Simulation summary

Within HSE06 on r2SCAN geometries, Au dopant on the Ga sublattice at the As-core Lomer dislocation (pure edge) in cubic GaAs (F-43m, #216) (Burgers vector 1/2⟨110⟩, line along ⟨110⟩, glide plane (001), core structure: 5/7 ring, one defect per 16.0 Å of line) (remark: the same calculation in r2SCAN missed its lab check in Si; includes the potential of a charged line, which depends on the cell; the crystal between the cell's cores is strongly sheared) is found to have a binding energy to the dislocation (positive if they attract, Fermi level 47% of the way up the gap, charge -2 at the core and -1 in the bulk) of 1.75 eV and a binding energy to the dislocation (positive if they attract, charge -2) of 1.81 eV.
Zn-site Cu at a c-type TSD in hexagonal ZnO (P63mc, #186) (screw dislocation, b = [0001], line parallel to b, lowest-energy core configuration found, 1 defect per 10.4 Å of dislocation length) was studied in r²SCAN (remark: this method missed its lab check in Si), where its binding energy to the dislocation (positive if they attract, charge 0) equals 1.33 eV and its binding energy to the dislocation (positive if they attract, charge +1) equals 1.80 eV.
Within r²SCAN, interstitial H at the Sb core of the 30° Shockley partial in AlSb (F-43m) (Burgers vector 1/6⟨112⟩, line along ⟨110⟩, glide plane (111), core structure: glide set, with its core atoms paired along the line, one defect per 17.5 Å of line) (remark: this method missed its lab check in Si; the core shifts or is rebuilt, so it depends on the defects' spacing) is found to have a binding energy to the dislocation (positive if they attract, charge 0) of 0.97 eV.
Within RPBE on PBEsol geometries, substitutional Mn on the Zr site at a prismatic ⟨a⟩ edge dislocation in hexagonal Zr (P63/mmc, #194) (b = 1/3⟨11-20⟩, line direction [0001], slip plane (1-100), one defect per 10.2 Å of dislocation line) (remark: the same calculation in r2SCAN missed its lab check in other metals) is found to have a binding energy to the dislocation (positive if they attract) of 0.46 eV.
Within GGA-PBEsol, Al solute substituting for Nb at the screw dislocation with Burgers vector 1/2⟨111⟩ in cubic Nb (Im-3m, #229) (slip vector 1/2⟨111⟩, line sense along ⟨111⟩, one defect per 8.5 Å of dislocation length) (remark: the same calculation in r2SCAN missed its lab check in other metals) is found to have a binding energy to the dislocation (positive if they attract) of 0.03 eV.
Within HSE06 on r2SCAN geometries, Si dopant at an Ge lattice site, 1/2⟨110⟩{001} Lomer edge dislocation, in cubic Ge (Fd-3m, #227) (Burgers vector 1/2⟨110⟩, line along ⟨110⟩, glide plane (001), core structure: 5/7 ring, one defect per 16.1 Å of line) (remark: the same calculation in r2SCAN missed its lab check in Si; an electronic state is unsure; the crystal between the cell's cores is strongly sheared) is found to have a binding energy to the dislocation (positive if they attract, Fermi level 0.05 eV above the valence band) of 0.17 eV and a binding energy to the dislocation (positive if they attract, Fermi level 0.14 eV above the valence band) of 0.17 eV.
Ni dopant on the In sublattice at the P-core Lomer dislocation (pure edge) in cubic InP (F-43m, #216) (Burgers vector 1/2⟨110⟩, line along ⟨110⟩, glide plane (001), core structure: 5/7 ring, one defect per 16.7 Å of line) was studied in HSE06 on r2SCAN geometries (remark: the same calculation in r2SCAN missed its lab check in Si; includes the potential of a charged line, which depends on the cell; the crystal between the cell's cores is strongly sheared), where its binding energy to the dislocation (positive if they attract, charge -1) equals 0.80 eV.
As-site C at the 30° Al-core Shockley partial in cubic AlAs (F-43m, #216) (Burgers vector 1/6⟨112⟩, line along ⟨110⟩, glide plane (111), core structure: glide set, with its core atoms paired along the line, one defect per 16.1 Å of line) was studied in r²SCAN (remark: this method missed its lab check in Si; includes the potential of a charged line, which depends on the cell), where its binding energy to the dislocation (positive if they attract, Fermi level 0.69 eV above the valence band) equals 0.99 eV and its binding energy to the dislocation (positive if they attract, Fermi level 1.4 eV above the valence band) equals 0.15 eV.
Substitutional N on the Si site at the C core of the basal 90° Shockley partial dislocation in hexagonal SiC (P63mc, #186) (4H polytype, Burgers vector 1/3⟨1-100⟩, line along ⟨11-20⟩, glide plane (0001), core structure: glide set, with the single-period reconstruction, one defect per 12.3 Å of line) was studied in HSE06 on r2SCAN geometries (remark: the same calculation in r2SCAN missed its lab check in Si), where its binding energy to the dislocation (positive if they attract, charge +1) equals 1.99 eV, its binding energy to the dislocation (positive if they attract, charge 0) equals 2.24 eV and its binding energy to the dislocation (positive if they attract, charge -1) equals 2.20 eV.
C dopant on the P sublattice at the Ga-core Lomer dislocation (pure edge) in cubic GaP (F-43m, #216) (Burgers vector 1/2⟨110⟩, line along ⟨110⟩, glide plane (001), core structure: 5/7 ring, one defect per 15.4 Å of line) was studied in r²SCAN (remark: this method missed its lab check in Si; includes the potential of a charged line, which depends on the cell; the crystal between the cell's cores is strongly sheared), where its binding energy to the dislocation (positive if they attract, charge -1) equals 0.23 eV.
Within HSE06 on r2SCAN geometries, Mn on Si's site at the Frank partial of interstitial type in Si (Fd-3m) (Burgers vector 1/3⟨111⟩, line along ⟨110⟩, fault plane (111), core structure: 5/7 ring, with every atom fourfold, one defect per 15.4 Å of line) (remark: the same calculation in r2SCAN missed its lab check) is found to have a binding energy to the dislocation (positive if they attract, Fermi level 0.19 eV above the valence band) of 2.06 eV and a binding energy to the dislocation (positive if they attract, Fermi level 0.8 eV above the valence band) of 2.07 eV.
Within r²SCAN, sodium on the gallium site at the undissociated basal-plane screw dislocation in hexagonal GaN (P63mc, #186) (Burgers vector 1/3⟨11-20⟩, line along ⟨11-20⟩, core structure: shuffle set, in the middle of a six-membered ring, one defect per 12.7 Å of line) (remark: this method missed its lab check in Si) is found to have a binding energy to the dislocation (positive if they attract, charge -2) of 1.57 eV, a binding energy to the dislocation (positive if they attract, charge 0) of 2.03 eV and a binding energy to the dislocation (positive if they attract, charge -1) of 1.81 eV.
Within HSE06 on r2SCAN geometries, Au substituting for B at the B core of a 30° Shockley partial in cubic BAs (F-43m, #216) (Burgers vector 1/6⟨112⟩, line along ⟨110⟩, glide plane (111), core structure: glide set, with its core atoms paired along the line, one defect per 13.5 Å of line) (remark: the same calculation in r2SCAN missed its lab check in Si) is found to have a binding energy to the dislocation (positive if they attract, Fermi level at mid-gap, charge 0 at the core and -1 in the bulk) of 1.86 eV, a binding energy to the dislocation (positive if they attract, charge +1) of 2.08 eV and a binding energy to the dislocation (positive if they attract, charge 0) of 2.08 eV.
Substitutional Hf (W site) at the 1/2⟨111⟩ dislocation of edge character in cubic W (Im-3m, #229) (slip vector 1/2⟨111⟩ on (110), line sense along ⟨112⟩, one defect per 7.7 Å of dislocation length) was studied in r2SCAN on PBEsol geometries (remark: this method missed its lab check), where its binding energy to the dislocation (positive if they attract) equals 1.15 eV.
Substitutional Y on the Mo site at the 1/2⟨111⟩ 71° mixed dislocation in cubic Mo (Im-3m, #229) (slip vector 1/2⟨111⟩ on (110), line sense along ⟨111⟩, one defect per 8.1 Å of dislocation length) was studied in GGA-PBEsol (remark: the same calculation in r2SCAN missed its lab check in other metals; a better site may be missing), where its binding energy to the dislocation (positive if they attract) equals 1.43 eV.
Within r2SCAN on PBEsol geometries, substitutional Sb (Rh site) at the 1/2⟨110⟩ dislocation of edge character in cubic Rh (Fm-3m, #225) (slip vector 1/2⟨110⟩ on (111), line sense along ⟨112⟩, one defect per 9.3 Å of dislocation length) (remark: this method missed its lab check in other metals) is found to have a binding energy to the dislocation (positive if they attract) of 0.65 eV.
Interstitial Cu at the core of the 30° Shockley partial dislocation with P core atoms in cubic BP (F-43m, #216) (Burgers vector 1/6⟨112⟩, line along ⟨110⟩, glide plane (111), core structure: glide set, with its core atoms paired along the line, one defect per 12.8 Å of line) was studied in r²SCAN (remark: this method missed its lab check in Si; includes the potential of a charged line, which depends on the cell), where its binding energy to the dislocation (positive if they attract, Fermi level 0.15 eV above the valence band) equals 0.98 eV and its binding energy to the dislocation (positive if they attract, Fermi level 1.15 eV above the valence band) equals 2.38 eV.
Within r²SCAN, Cd substituting for Al at the Al core of a 30° Shockley partial in cubic AlP (F-43m, #216) (Burgers vector 1/6⟨112⟩, line along ⟨110⟩, glide plane (111), core structure: glide set, with its core atoms paired along the line, one defect per 15.5 Å of line) (remark: this method missed its lab check in Si; includes the potential of a charged line, which depends on the cell) is found to have a binding energy to the dislocation (positive if they attract, Fermi level 1.04 eV above the valence band) of 1.15 eV and a binding energy to the dislocation (positive if they attract, Fermi level 1.85 eV above the valence band) of 0.16 eV.
O on Sb's site at the Ga core of the 90° Shockley partial in GaSb (F-43m) (Burgers vector 1/6⟨112⟩, line along ⟨110⟩, glide plane (111), core structure: glide set, with the double-period reconstruction, one defect per 17.3 Å of line) was studied in dielectric-dependent r2SCAN hybrid on r2SCAN geometries (remark: the same calculation in r2SCAN missed its lab check in Si; includes the potential of a charged line, which depends on the cell; an electronic state is unsure), where its binding energy to the dislocation (positive if they attract, Fermi level at mid-gap, charge +1 at the core and -1 in the bulk) equals 1.09 eV.
Ir on Al's site at the 1/2⟨110⟩ edge dislocation in Al (Fm-3m) (Burgers vector 1/2⟨110⟩, line along ⟨112⟩, glide plane (111), one defect per 9.8 Å of line) was studied in r2SCAN on PBEsol geometries (remark: this method missed its lab check), where its binding energy to the dislocation (positive if they attract) equals 0.28 eV.
H substituting for N at a mixed (a+c) threading dislocation in hexagonal AlN (P63mc, #186) (Burgers vector b = 1/3⟨11-23⟩, ξ ∥ [0001], glide plane (1-100), most stable core structure found, defect spacing of 10.0 Å along the dislocation line) was studied in HSE06 on r2SCAN geometries (remark: the same calculation in r2SCAN missed its lab check in Si; the core shifts or is rebuilt, so it depends on the defects' spacing; may not be converged with the cell's size), where its binding energy to the dislocation (positive if they attract, charge +2) equals 3.55 eV, its binding energy to the dislocation (positive if they attract, charge 0) equals 3.81 eV and its binding energy to the dislocation (positive if they attract, charge -2) equals 6.53 eV.
Within dielectric-dependent r2SCAN hybrid on r2SCAN geometries, Si on C's site at the Frank partial of interstitial type in C (Fd-3m) (Burgers vector 1/3⟨111⟩, line along ⟨110⟩, fault plane (111), core structure: 5/7 ring, with every atom fourfold, one defect per 10.1 Å of line) (remark: the same calculation in r2SCAN missed its lab check in Si) is found to have a binding energy to the dislocation (positive if they attract, charge 0) of 3.43 eV.
Within RPBE on PBEsol geometries, C interstitial at the (1/2)⟨110⟩ dislocation of 60° character in cubic Au (Fm-3m, #225) (slip vector 1/2⟨110⟩ on (111), line sense along ⟨110⟩, one defect per 8.7 Å of dislocation length) (remark: the same calculation in r2SCAN missed its lab check in other metals) is found to have a binding energy to the dislocation (positive if they attract) of 0.30 eV.
Re on Ir's site at the 1/2⟨110⟩ 60° dislocation in Ir (Fm-3m) (Burgers vector 1/2⟨110⟩, line along ⟨110⟩, glide plane (111), one defect per 8.1 Å of line) was studied in RPBE on PBEsol geometries (remark: the same calculation in r2SCAN missed its lab check in other metals), where its binding energy to the dislocation (positive if they attract) equals 0.22 eV.